compound & space group & case & method & remark & result \\
\hline
TiN(100) surface with one Ti atom 0.2 Å below it replaced by H & - & H sitting off-center within the vacancy, E$_f$ of the vacancy included & BEEF-vdW on rescaled rev-vdW-DF2 geometries & the same calculation in rev-vdW-DF2 missed its lab check on pure metals; reference state: run without spin, though it may be magnetic & energy of segregation from the corresponding site 4.2 Å deep to this site (negative if favorable) -0.38 eV \\
CdSe & P63mc & interstitial Cu at the I2 stacking fault on (0001), charge +1 & HSE06 on r²SCAN geometries (VASP) & not checked against measurements; uncertain by about 0.01 eV from the potential step across the fault & minimum segregation energy over sites in the planar fault, for the side of the polar fault on which the defect has the lower energy, negative if bound to the fault -0.015 eV \\
ZnS & #216 & Ca on Zn's site at the intrinsic stacking fault on (111), charge state 0 & HSE06 on r²SCAN geometries & not checked against measurements & segregation energy at the site closest to the fault plane (negative = bound) -0.082 eV \\
Mg in place of one Ni atom 1.4 Å below the Al-terminated NiAl(100) surface & - & - & r²SCAN+rVV10 on rescaled rev-vdW-DF2 geometries & the same calculation in rev-vdW-DF2 missed its lab check on pure metals & energy of segregation from the corresponding site 4.3 Å deep to this site (negative if favorable) -0.16 eV \\
Mg in place of one N atom in the top plane of the N-terminated ε-TaN(10-11) surface & - & Mg relaxes off the site & rev-vdW-DF2 & this method missed its lab check on pure metals; reference state: metastable, as a structure with a displaced host atom lies over 1 eV lower & energy of segregation from the corresponding site 4.8 Å deep to this site (negative if favorable) -8.21 eV \\
Sc occupying a single Si vacancy 0.4 Å below the ScSi(010) surface with Sc termination & - & c < a < b setting & RPBE on rescaled rev-vdW-DF2 geometries & the same calculation in rev-vdW-DF2 missed its lab check on pure metals; run without spin, though it may be magnetic; reference state: run without spin, though it may be magnetic & energy of segregation from the corresponding site 5.4 Å deep to this site (negative if favorable) -0.56 eV \\
Rh-substituted IrSi(011) (Si-terminated, one Si → Rh, site depth 1.5 Å) & - & indexed with b < a < c & BEEF-vdW on rescaled rev-vdW-DF2 geometries & the same calculation in rev-vdW-DF2 missed its lab check on pure metals; a whole plane shifted sideways, so it may depend on the slab's size; reference state: a whole plane shifted sideways, so it may depend on the slab's size & energy of segregation from the corresponding site 4.5 Å deep to this site (negative if favorable) -0.50 eV \\
Re & #194 & La on Re's site at the I2 stacking fault on (0001) & r2SCAN & not checked against measurements; the reference site may not be converged & segregation energy at the site closest to the fault plane (negative = bound) -0.483 eV \\